Task: estimate the HSE06 result for the (100) surface of In3Ga2Sb5 [I-4m2] (9.0 Å film).
Answer: calculated band gap 1.05 eV

Q: What does r2SCAN+D3(BJ) give for MgY8S4 [C2/m]?
A: The density of states within about 0.4 eV of the Fermi level is 0.713 states/eV per atom.

Task: estimate the HSEsol result for the Nb4InC2P (11-20) surface [P-6m2, hexagonal] (4.8 Å thick) (remark: doubtful: it includes the strain energy of another functional's geometry).
Answer: surface energy 2.60 J/m²

Task: estimate the r²SCAN result for Cd(In) (site 2 of 2) in InAl2As3 [P1, triclinic] (1/4 substitution).
Answer: lattice constant a 4.062 Å, lattice constant b 7.166 Å, lattice constant c 10.91 Å, mean distance from the doped site to its 4 nearest neighbours 2.605 Å and change in volume per atom -0.286 %